Calculated properties

| Crystal | Space group | Functional | Result |
|---|---|---|---|
| Ag2GaAsSe4 | I-4 | SCAN+rVV10 | photon energy at which the absorption coefficient reaches 10 μm⁻¹ 1.436 eV; R(589 nm) 37.42 %; RI at 589 nm 3.604; extinction coefficient k at 589 nm 1.355; RI at 193 nm 2.026; extinction coefficient k at 193 nm 1.919 |
| La2CoAlO6 | R-3 | TASK | directionally averaged hole effective mass (harmonic mean) 3.446 m_e |